Calculations on osmium disulfide (No. 58) (temperature: 300, grain: 50) with r2SCAN yield a 4-phonon to total scattering rate ratio for heat-carrying modes (phonon BTE, r2SCAN, 300 K) of 2 %, a phonon MFP at 50% of cumulative κ_L at 300 K from the Boltzmann transport equation with r2SCAN of 119.7 nm and a bulk-normalised phonon thermal conductivity κ_ph/κ_ph,bulk at grain size d = 50 nm and T = 300 K (r2SCAN) of 35 %.
Calculations on NaCaLaF6 (P3) (temperature: 300) with r2SCAN yield a 4-phonon to total scattering rate ratio for heat-carrying modes (phonon BTE, r2SCAN, 300 K) of 9 %.
With r²SCAN+rVV10, we obtain for SrZn₂As₂ (No. 164) (temperature: 300, grain: 50) a 4-phonon to total scattering rate ratio for heat-carrying modes (phonon BTE, r2SCAN, 300 K) of 7 %, a phonon MFP at 50% of cumulative κ_L at 300 K from the Boltzmann transport equation with r2SCAN of 49.7 nm and a fraction of lattice thermal conductivity κ_L retained in 50 nm grains at 300 K in r2SCAN with van der Waals interactions of 53 %.
With r2SCAN, we obtain for iridium sesquisulfide (No. 167) (temperature: 300) a 4-phonon to total scattering rate ratio for heat-carrying modes (phonon BTE, r2SCAN, 300 K) of 3 % and a phonon MFP at 50% of cumulative κ_L at 300 K from the Boltzmann transport equation with r2SCAN of 138.4 nm.